Simulation summary

UNb3O10 (#70) was studied in r2SCAN+U (remark: has imaginary modes; without LO-TO splitting), where its ω_max(Γ) equals 967 cm^-1.

Within r2SCAN, TaSbO5 (#15) (remark: without LO-TO splitting) is found to have an ω_max(Γ) of 932 cm^-1.

RbSm2CuS4 (#63) was studied in r2SCAN (remark: without LO-TO splitting), where its ω_max(Γ) equals 324 cm^-1.

MgSnSi4O10 (#130) was studied in r2SCAN (remark: has imaginary modes; without LO-TO splitting), where its ω_max(Γ) equals 1238 cm^-1.